{"formula": "a-HfO2 (6.7 OH/nm²)", "case": "reaction [C5H9O2]* + Hf(NMe2)4 → NMe2* + [C5H9O2]Hf(NMe2)3* (Hf(NMe2)4 = tetrakis(dimethylamido)hafnium) at a full inhibitor layer of pivalic acid (bound by tBuCOOH + OH* → C5H9O2* + H2O; 3.3 per nm²), 1.19 nm² supercell", "xc": "r2SCAN+rVV10", "remark": "not checked against measurements; a higher saddle may lie on the way; an unconfirmed saddle; one patch of a glass that a learned potential made", "transition-state energy (relative to the separated reactants) [eV]": 1.14, "activation barrier (from the adsorbed state) [eV]": 1.77}
{"formula": "TiN(223) slab", "sg": "Fm-3m, cubic", "case": "unreconstructed stepped surface with N-terminated (111) terraces, edge termination favoured by PBEsol at midpoint chemical potentials, minimum coordination number 3 (on N), N-deficient by 0.33 atoms per period vs. bulk and terraces", "xc": "DFT-PBEsol", "remark": "not checked against measurements", "surface energy (chemical potentials midway between the pure elements' limits) [J/m2]": 3.37}